Computed values

Within PBE0-D3(BJ) on r²SCAN+rVV10 geometries, the reaction Ge-S + HCl → Ge-Cl + H-S of one molecule with one Ge-S bond in amorphous phase of GeS2 (for one 2.34 Å Ge–S bond chosen for its low-energy transition state, attacked Ge coordinated by 2 S, leaving S by 2 Ge, Ge–S–Ge angle 83°) (remark: a learned potential made the glass) is found to have a calculated Eg(Γ) before the molecule arrives of 3.29 eV, a calculated Γ-point band gap of the supercell in the pre-reaction complex of 3.23 eV, a calculated transition-state band gap at Γ of 3.21 eV and a calculated band gap Eg of the simulation cell (Γ point, product) of 3.40 eV. the reaction PtCl2(CO)2* → PtCl(CO)2* + Cl* on Si-terminated PtSi(011) (axes b < a < c) precovered with 5.7 I per nm² (in-plane cell area 1.58 nm²) was studied in harmonic transition-state theory on optB88-vdW//rev-vdW-DF2 (remark: the same calculation in rev-vdW-DF2 missed its lab check on clean surfaces' barriers; the barrier may be far too high, as the top wasn't joined to the reactant; any barrier to entering the layer is left out; no saddle, as the path falls straight to the products; may be too fast, as any rise to the separated fragments isn't counted), where its log10 of the reactive sticking probability at 300 °C, assuming no blocking by the layer equals -6.0.